chalcopyrite silver gallium telluride, point defect Ag_Ga, in the growth that favours it most by r2SCAN+rVV10 with HSE06 band edges -> formation energy with Fermi level in mid gap 0.59 eV
AlAs (aluminum arsenide), O_As–Va_Al center by DFT (r2SCAN) -> lowest energy found relative to the nearest pair (charge -2, 4.71 Å apart) 1.57 eV
Ca6Sb2AsP in P21/c, monoclinic, point defect C_P, in the growth that favours it most by r2SCAN+rVV10 with HSE06 band edges -> formation energy with Fermi level in mid gap 2.56 eV
C30H26Cu3N4O10 in P-1, triclinic, (01-1) surface, outermost layer H (out of CH), subsurface H (out of CH2), a half-occupied layer of H, C, C (out of CH) and 2 H by r2SCAN+rVV10 -> surface energy 0.10 J/m2
wurtzite ZnO in P63mc, S on O's site next to Sn on Zn's site by hybrid DFT (HSE06) -> metastable transition level above valence band (+1/0) 2.40 eV, metastable transition level below conduction band (+1/0) 0.13 eV
Zn2CdTe3 in Cc, monoclinic, (010) surface, outermost layer CdZnTe, subsurface Te, from the bulk band edges by hybrid DFT (HSE06) -> ionization energy 5.66 eV
MgTe2O5 in Pbcn, orthorhombic, (110) surface, outermost layer O, subsurface Mg by DFT (r2SCAN) -> tensile surface stress averaged over directions 0.3 N/m
α-terbium sesquisulfide, point defect F_S, site 4c at 0.27 0.25 0.2, in the growth that favours it most by r2SCAN with HSE06 band edges -> formation energy with Fermi level in mid gap -0.50 eV